- m-hafnium(IV) oxide, In atom occupying a Hf lattice site adjacent to an Y atom occupying a Hf lattice site: HSE06 hybrid DFT (remark: the host may rearrange around In_Hf–Y_Hf(0); the host may rearrange around In_Hf(+1); the host may rearrange around Y_Hf(+1)) binding energy of the complex for Fermi level at the host's own trapped hole's level (positive if bound) 0.76 eV